{"compound": "MgCu2-type BaPd₂", "system": "neutral interstitial nitrogen atom (Nᵢ), supercell size: 24 atoms", "method": "PBEsol", "remark": "doubtful", "electronic density of states near the Fermi level (within about 0.4 eV) [states/eV per atom]": 0.312}
{"compound": "tetragonal Mg₆SnPbO₂", "space_group": "I4/mmm", "system": "substitutional sulfur on the oxygen site (S_O), site fraction 1/6", "method": "r2SCAN+rVV10", "electronic density of states near the Fermi level (within about 0.4 eV) [states/eV per atom]": 0.107}